{"compound": "MgInAl10", "space_group": "No. 12", "method": "DFT-r2SCAN", "remark": "doubtful: it includes the strain energy of another functional's geometry", "energy of mixing from InAl5 and MgAl5 in the P2/m structure [meV/atom]": -12.24}